formula; case; theory; remark; initial-state O 1s binding-energy shift (relative to its element's mean in the defect-free film) [eV]; initial-state O 1s binding-energy shift (relative to the same atom without the defect) [eV]
amorphous multicomponent oxide with In, Ga and Zn cations in a mole ratio of 5:1:6; "O atom (bonded to 2 In and 1 Ga; to 3 In without the defect; 2.90 Å from the defect) at an O vacancy (charge +2; the missing O was bonded to 2 In and 2 Zn; nearest metals Zn at 2.2 Å, In at 2.2 Å, Zn at 2.6 Å, In at 2.6 Å and Ga at 3.3 Å)"; r2SCAN; "not checked against measurements; a learned potential made the glass; without the cell's charged background, about 0.2 eV higher per unit of positive charge; with the core hole its sign may differ"; 0.03; 0.55
amorphous ternary oxide containing gallium and zinc in a mole ratio of 2 to 1; "O atom (bonded to 2 Ga and 2 Zn; 3.87 Å from the defect) at interstitial H (charge +1; as a hydroxyl; nearest metals Ga at 2.3 Å, Ga at 2.6 Å, Ga at 2.7 Å, Ga at 3.1 Å and Ga at 3.3 Å)"; r2SCAN; "not checked against measurements; a learned potential made the glass; includes a lasting rearrangement of the glass; without the cell's charged background, about 0.2 eV higher per unit of positive charge; with the core hole its sign may differ"; 0.95; -0.07
amorphous ternary oxide containing gallium and zinc in a mole ratio of 5 to 1; "O atom (bonded to 2 Ga and 1 Zn; 3.31 Å from the defect) at interstitial H (charge +1; as a hydroxyl; nearest metals Ga at 2.3 Å, Ga at 2.8 Å, Ga at 2.9 Å, Zn at 2.9 Å and Ga at 3.1 Å)"; r2SCAN; "not checked against measurements; a learned potential made the glass; without the cell's charged background, about 0.2 eV higher per unit of positive charge; with the core hole its sign may differ"; 0.23; -0.06
amorphous In-Ga-Zn oxide (In:Ga:Zn = 2:3:1); "O atom (bonded to 2 In and 1 Ga; to 2 In and 2 Ga without the defect; 3.09 Å from the defect) at interstitial H (charge -1; as a hydroxyl; nearest metals Ga at 2.3 Å, Ga at 2.3 Å, Ga at 2.7 Å, In at 2.8 Å and In at 2.9 Å)"; r2SCAN; "not checked against measurements; a learned potential made the glass; metals trap two of the electrons, and in HSE06 such forms are almost never as stable as charge +1; without the cell's charged background, about 0.2 eV higher per unit of positive charge; with the core hole its sign may differ"; -0.11; -0.41
amorphous multicomponent oxide with In, Ga and Zn cations in a mole ratio of 1:1:4; "O atom (bonded to 1 In and 3 Zn; 3.85 Å from the defect) at an O vacancy (charge 0; the missing O was bonded to 4 Zn; nearest metals Zn at 1.6 Å, Zn at 1.9 Å, Zn at 1.9 Å, Zn at 3.0 Å and In at 3.6 Å)"; r2SCAN; "not checked against measurements; a learned potential made the glass; with the core hole its sign may differ"; 0.04; -0.14
amorphous ternary oxide containing indium and zinc in a mole ratio of 1 to 3; "O atom (bonded to 1 In and 3 Zn; 2.93 Å from the defect) at an O vacancy (charge +2; the missing O was bonded to 1 In and 3 Zn; nearest metals Zn at 2.1 Å, Zn at 2.1 Å, In at 2.5 Å, Zn at 2.8 Å and In at 3.3 Å)"; r2SCAN; "not checked against measurements; a learned potential made the glass; without the cell's charged background, about 0.2 eV higher per unit of positive charge; with the core hole its sign may differ"; 0.21; -0.02
amorphous multicomponent oxide with In, Ga and Zn cations in a mole ratio of 2:1:2; "O atom (bonded to 2 In and 1 Zn; 3.89 Å from the defect) at two interstitial H from a split H2 (charge 0; as one H on metal and a hydroxyl; the metals nearest to either H are In at 1.9 Å, Zn at 2.4 Å, Zn at 2.4 Å, Zn at 2.5 Å and Zn at 2.5 Å)"; r2SCAN; "not checked against measurements; a learned potential made the glass; with the core hole its sign may differ"; -0.46; 0.09
amorphous ternary oxide containing indium and gallium in a mole ratio of 2 to 1; "O atom (bonded to 2 In and 1 Ga; 3.05 Å from the defect) at interstitial H (charge +1; as a hydroxyl; nearest metals In at 2.5 Å, Ga at 2.6 Å, In at 2.6 Å, Ga at 2.8 Å and In at 2.8 Å)"; r2SCAN; "not checked against measurements; a learned potential made the glass; without the cell's charged background, about 0.2 eV higher per unit of positive charge; with the core hole its sign may differ"; 0.08; 0.00